First-principles data

## pristine Ru(0001), reaction [C2H5O]* + Hf(NEtMe)4 → NEtMe* + [C2H5O]Hf(NEtMe)3 (Hf(NEtMe)4 = tetrakis(ethylmethylamido)hafnium) at a full inhibitor layer of ethanol (bound by EtOH → C2H5O* + ½ H2; 5.7 per nm²), less one molecule per cell,, simulation cell cross-section 1.57 nm²
r2SCAN+rVV10 results
remark: an unconfirmed saddle
reacting Hf–O bond distance at the saddle point: 2.02 Å
reacting Hf–N bond distance at the saddle point: 2.37 Å
reacting N–Ru bond distance at the saddle point: 2.80 Å

## amorphous SiO2 with 4.1 OH per nm², reaction [CH3O3S]* + HfCl4 → Cl* + [CH3O3S]HfCl3 at a full inhibitor layer of methanesulfonic acid (bound by MeSO3H + OH* → CH3SO3* + H2O; 3.4 per nm²), less one molecule per cell,, 1.45 nm² cell
r2SCAN+rVV10 results
remark: an unconfirmed saddle; one patch of a glass that a learned potential made; the slab has a lower form
reacting Hf–O bond distance at the saddle point: 2.49 Å
reacting Cl–Si bond distance at the saddle point: 2.80 Å
reacting Hf–Cl bond distance at the saddle point: 2.54 Å
reacting O–Si bond distance at the saddle point: 1.77 Å

## a-Si3N4 with 4.3 NH2/nm² and 4.3 NH/nm², reaction [C2H3O2]* + Hf(NMe2)4 → NMe2* + [C2H3O2]Hf(NMe2)3 (Hf(NMe2)4 = tetrakis(dimethylamido)hafnium) at a full inhibitor layer of acetic acid (bound by AcOH + NH2* → C2H3O2* + NH3; 4.3 per nm²), simulation cell cross-section 1.16 nm²
r2SCAN+rVV10 results
remark: an unconfirmed saddle; one patch of a glass that a learned potential made; the slab has a lower form
reacting Hf–O bond distance at the saddle point: 3.68 Å
reacting N–Si bond distance at the saddle point: 2.91 Å
reacting Hf–N bond distance at the saddle point: 2.17 Å
reacting O–Si bond distance at the saddle point: 1.79 Å

## non-crystalline HfO2 with 6.7 surface OH groups per square nanometer, reaction HfCl4 → HfCl3* + Cl* at a full inhibitor layer of butylphosphonic acid (bound by BuPO3H2 + OH* → PC4H10O3* + H2O; 3.3 per nm²), less one molecule per cell,, simulation cell cross-section 1.19 nm²
r2SCAN+rVV10 results
remark: an unconfirmed saddle; one patch of a glass that a learned potential made
reacting Hf–O bond distance at the saddle point: 2.27 Å
d_short(Cl-Hf) of the reacting pairs at the TS: 2.55 Å
larger reactive Cl-Hf separation at the transition state: 3.92 Å

## pristine Cu(111), reaction [CH3O3S]* + HfCp(NMe2)3 → NMe2* + [CH3O3S]Hf(C5H5)(NMe2)2* (HfCp(NMe2)3 = (cyclopentadienyl)tris(dimethylamido)hafnium) at a full inhibitor layer of methanesulfonic acid (bound by MeSO3H → CH3SO3* + ½ H2; 5.4 per nm²), less one molecule per cell,, simulation cell cross-section 1.48 nm²
r2SCAN+rVV10 results
remark: an unconfirmed saddle; the reference layer relaxed to a lower form
reacting Hf–O bond distance at the saddle point: 2.25 Å
reacting Hf–N bond distance at the saddle point: 2.42 Å
reacting N–Cu bond distance at the saddle point: 2.59 Å

## bare W(110), reaction [C4H7O]* + HfCl4 → Cl* + [C4H7O]HfCl3* at a full inhibitor layer of butanoic acid (bound by nPrCOOH → C4H7O* + O* + ½ H2; 4.0 per nm²), 1.48 nm² cell
r2SCAN+rVV10 results
reacting Hf–O bond distance at the saddle point: 2.55 Å
reacting Hf–Cl bond distance at the saddle point: 3.47 Å
reacting Cl–W bond distance at the saddle point: 2.50 Å